r2SCAN run on AuCu3-type Sn3U, (111)-oriented surface, 7.9 Å thick film (remark: not the ground state; doubtful) finished: density of states within about 0.2 eV of the Fermi energy = 0.557 states/eV per atom
r2SCAN run on AlCu2 (No. 141), (001)-oriented surface, 11.1 Å thick film finished: density of states within about 0.2 eV of the Fermi energy = 0.259 states/eV per atom
r2SCAN run on Zn2PdBa (No. 63), (001)-oriented surface, 11.3 Å thick film finished: density of states within about 0.2 eV of the Fermi energy = 0.463 states/eV per atom
PBEsol+SOC run on Ce2O2S (No. 164), (11-20)-oriented surface, 3.9 Å thick film finished: density of states within about 0.2 eV of the Fermi energy = 2.751 states/eV per atom, largest local spin magnetic moment μ_spin = 0.836 Bohr magnetons, largest absolute orbital contribution to an atom's magnetic moment = 0.772 Bohr magnetons
HSEsol run on ThSi2-type USi2, (100)-oriented surface, 3.8 Å thick film finished: density of states within about 0.2 eV of the Fermi energy = 0.723 states/eV per atom
r2SCAN+D3(BJ)-ATM run on Zn4Sc3Si2 (No. 189) finished: density of states within about 0.2 eV of the Fermi energy = 0.335 states/eV per atom
PBEsol run on CuRh4 (No. 87), (110)-oriented surface, 4.2 Å thick film finished: density of states within about 0.2 eV of the Fermi energy = 2.246 states/eV per atom
TM run on Pd3CuGa2 (P4/mmm), (110) surface, 6.6 Å film (remark: doubtful) finished: density of states within about 0.2 eV of the Fermi energy = 0.251 states/eV per atom
HSE06 run on CrTaB4 (No. 191), (11-20)-oriented surface, 9.2 Å thick film finished: density of states within about 0.2 eV of the Fermi energy = 0.145 states/eV per atom, spin polarisation of the electronic states near the Fermi level = 41.89 %
r2SCAN+rVV10 run on Ni3RhSe8 (No. 164), isolated sheet, N = 2 layers finished: density of states within about 0.2 eV of the Fermi energy = 0.300 states/eV per atom
HSE06 run on Al2Y4La (No. 166), (10-11)-oriented surface, 13.5 Å thick film finished: density of states within about 0.2 eV of the Fermi energy = 0.963 states/eV per atom
SG4 run on FeSi2 (No. 123) finished: density of states within about 0.2 eV of the Fermi energy = 0.398 states/eV per atom, average electron speed at the Fermi level = 2.336 10⁵ m/s